Computed values

Crystal	Symmetry	Method	Remark	Highest optical phonon frequency at Γ [cm⁻¹]
AlInO3	Cc, monoclinic	DFT-PBE	without LO-TO splitting	778
LiO4I	I41/a, tetragonal	PBE+D3(BJ)	without LO-TO splitting	784
W2MoSi6	C222	PET-MAD-S 1.6 (machine-learned potential)	without LO-TO splitting	424
RbLaCl4	R-3m	PBE+D3(BJ)	without LO-TO splitting	244
Al2NiCo	I4/mmm, tetragonal	PET-OMat-S (machine-learned potential)	without LO-TO splitting	361
Al3PAs2	Imm2, orthorhombic	MACE-MPA-0 (machine-learned potential)	without LO-TO splitting	391
NbTiCN	P4/mmm, tetragonal	PET-OMat-S (machine-learned potential)	without LO-TO splitting	574
Ru2GeSi	P21	DFT-PBE	without LO-TO splitting	416
PdPtSi	I-4m2, tetragonal	PET-OMAD-S (machine-learned potential)	doubtful; without LO-TO splitting	326
ordered Zr0.5Ti0.5Si	P21/m, monoclinic	MACE-MPA-0 (machine-learned potential)	without LO-TO splitting	376
In3PAsSb	Cm, monoclinic	DFT-PBEsol	without LO-TO splitting	303
In3GaSe3S	Pm	r²SCAN+rVV10	without LO-TO splitting	303